Computed values

monoclinic ZrO2 (space group #14), nearest-neighbor Al_Zr–V_O pair, charge 0, spin 1/2, on the O site with 3 Zr at a mean 2.09 Å, about C1 symmetry, nucleus: Zr with 6 O at 2.04 to 2.26 Å, with the most spin / HSE06 (remark: hardly checked against measurements for such a metal; much of the isotropic part may be the PAW potential's error; the isotropic part is numerically unsure by about 3 MHz; the orbital term is left out, and may be large; the isotropic part lacks core polarization) / zirconium-91 principal hyperfine coupling (smallest in magnitude) -71.1 MHz / A(⁹¹Zr) principal value (middle in magnitude) -84.5 MHz / largest-magnitude principal value of the ⁹¹Zr hyperfine tensor -123 MHz